{"compound": "zinc titanium oxide (Zn2TiO4)", "space_group": "P4322", "system": "Pt at the Zn position (6-fold site), 1 out of 8", "method": "PBEsol", "substitution energy [eV]": 3.80}
{"compound": "molybdenum chromium carbide (MoCrC2)", "space_group": "P63/mmc", "method": "SevenNet-0 (machine-learned potential)", "elastic constant C44 [GPa]": 111.4, "Poisson's ratio (Hill average)": 0.346}
{"compound": "Ca-Zn-In compound Ca5ZnIn4", "space_group": "P4/mmm", "system": "(110)-oriented surface, film thickness 5.3 Å", "method": "LDA", "remark": "doubtful: it includes the strain energy of another functional's geometry", "surface energy [J/m²]": 0.87}
{"compound": "RuRh2Pt6", "space_group": "C2/m", "system": "(001) surface, 7.8 Å film", "method": "r²SCAN+SOC", "density of states within about 0.2 eV of the Fermi level [states/eV per atom]": 1.573}
{"compound": "CuYSTe(010) slab", "space_group": "P21/c", "system": "film thickness 7.4 Å", "method": "HISS+SOC", "ionization energy [eV]": 5.64}
{"compound": "magnesium iridium germanide (MgIrGe)", "space_group": "P-62m", "system": "In at the Ge position (next to 3 Ir and 6 Mg), 1 out of 9", "method": "PBEsol", "substitution energy [eV]": 1.17}
{"compound": "Al2Cu2Se3Te", "space_group": "C2", "system": "Br at the Se position (site 2 of 2), 1 out of 12", "method": "HSE06", "substitution energy [eV]": 2.11}
{"compound": "Co-Pd-Ni compound CoPdNi", "space_group": "P3m1", "system": "Au at the Ni position (site 3 of 4), Au doping level: 25%", "method": "PBEsol", "lattice constant a [Å]": 2.636, "lattice constant c [Å]": 25.15, "mean distance from the doped site to its 12 nearest neighbours [Å]": 2.723, "change in volume per atom [%]": 4.930}
{"compound": "strontium copper nickel fluoride (SrCuNiF6)", "space_group": "C2", "system": "neutral interstitial F, 27-atom cell, μi = μi(pure element)", "method": "r2SCAN", "formation energy [eV]": -1.02}
{"compound": "strontium magnesium germanide (SrMgGe3)", "space_group": "Cmcm", "system": "(110)-oriented surface, film thickness 8.5 Å", "method": "LDA", "remark": "doubtful: it includes the strain energy of another functional's geometry", "surface energy [J/m²]": 0.87}
{"compound": "zirconium titanium antimonide (ZrTiSb2)", "space_group": "P21", "system": "neutral antisite Zr on the Sb sublattice (next to 6 Sb, 3 Ti and 4 Zr), 32-atom cell, μi = μi(pure element)", "method": "HSE06", "remark": "doubtful: it includes the strain energy of another functional's geometry", "formation energy [eV]": 1.60}
{"compound": "In3CuP2S2", "space_group": "P-4m2", "system": "Ga at the In position (next to 2 P and 2 S), 1 out of 12", "method": "r2SCAN", "lattice constant a [Å]": 4.061, "lattice constant c [Å]": 11.20, "mean distance from the doped site to its 4 nearest neighbours [Å]": 2.363, "change in volume per atom [%]": -1.554}
{"compound": "Al4GaAsSb4(100) slab", "space_group": "Imm2", "system": "film thickness 8.6 Å", "method": "PBEsol", "ionization energy [eV]": 4.93}
{"compound": "Ta-Nb-Ru compound Ta4Nb4Ru", "space_group": "I4/mmm", "method": "BEEF-vdW", "density of states within about 0.4 eV of the Fermi level [states/eV per atom]": 1.042}
{"compound": "Cd4S3Se", "space_group": "Cm", "method": "r2SCAN", "calculated band gap [eV]": 1.39}
{"compound": "cadmium oxide (CdO)", "space_group": "Pm-3n", "system": "(110)-oriented surface, film thickness 8.8 Å", "method": "PBEsol", "surface energy [J/m²]": 0.52, "experimental value": "CdO (Fm-3m): mean surface energy 0.5 J/m² (rough surface enthalpy from heat of dissolution of powder, heat of solution calorimetry)"}
{"compound": "Sn2Pb3S3Te2", "space_group": "Cm", "system": "neutral S vacancy defect (site 2 of 3), 30 atoms/cell", "method": "HSE06", "calculated gap between filled and empty levels [eV]": 0.000}
{"compound": "chalcopyrite CdSiP2", "method": "r²SCAN+rVV10+SOC", "calculated widest gap near the Fermi level [eV]": 1.525, "calculated gap between filled and empty levels [eV]": 1.525, "experimental value": "band gap 2.2 eV"}
{"compound": "Ga3Sr3Si2SbO14", "space_group": "P321", "system": "Cd at the Ga position, 1 out of 6", "method": "HSE06", "substitution energy [eV]": 5.15}
{"compound": "Sn3O4", "space_group": "P21/c", "system": "Ir substituting for Sn (6-fold site), 1 in 12", "method": "optB88-vdW", "net spin moment of the cell [μB]": 1, "largest spin moment on one atom [μB]": 0.593}
{"compound": "zirconium cobalt germanide (ZrCoGe)", "space_group": "Pnma", "system": "(001)-oriented surface, film thickness 7.1 Å", "method": "HSE06", "density of states within about 0.2 eV of the Fermi level [states/eV per atom]": 0.619}
{"compound": "Fe2Pd6Cu", "space_group": "Fmmm", "system": "(100) surface, 3.9 Å film", "method": "PBEsol", "work function [eV]": 4.96}
{"compound": "CdPo(110) slab", "space_group": "F-43m", "system": "film thickness 9.5 Å", "method": "HSE06", "calculated smallest direct gap [eV]": 1.358}
{"compound": "AlGaSbAs", "space_group": "Cm", "method": "LDA", "volume [Å³ per atom]": 25.4}
{"compound": "gadolinium vanadium oxide (GdVO4)", "space_group": "I41/amd", "method": "PBEsol", "formation energy [eV per atom]": -3.07}
{"compound": "WFeO4Cl", "space_group": "P4/nmm", "system": "neutral interstitial Cl, 28-atom cell, μi = μi(pure element)", "method": "r²SCAN+rVV10", "remark": "not the ground state", "formation energy [eV]": 1.97}
{"compound": "Mg-Zn compound Mg4Zn3", "space_group": "P6/mmm", "method": "r2SCAN", "density of states within about 0.4 eV of the Fermi level [states/eV per atom]": 0.293}
{"compound": "chalcopyrite GaAgS2", "system": "Pt at the Ag position, Pt doping level: 25%", "method": "mBJ", "net spin moment of the cell [μB]": 1, "largest spin moment on one atom [μB]": 0.582}
{"compound": "GaTi4C2S", "space_group": "P-6m2", "system": "neutral Ti vacancy defect (site 1 of 2), 32-atom cell, μi = μi(pure element)", "method": "HSE06", "remark": "doubtful: it includes the strain energy of another functional's geometry", "formation energy [eV]": 4.95}
{"compound": "Zn6S2TeSe3", "space_group": "P1", "method": "r2SCAN", "calculated band gap [eV]": 1.91}
{"compound": "beryllium zinc selenide (Be2Zn3Se5)", "space_group": "R3m", "method": "r2SCAN", "volume [Å³ per atom]": 20.5}
{"compound": "La-Mn-Al compound LaMnAl3", "space_group": "R-3m", "system": "Co at the Mn position, 1 out of 7", "method": "r2SCAN", "lattice constant a [Å]": 6.505, "lattice constant c [Å]": 7.965, "mean distance from the doped site to its 6 nearest neighbours [Å]": 2.281, "change in volume per atom [%]": -0.612}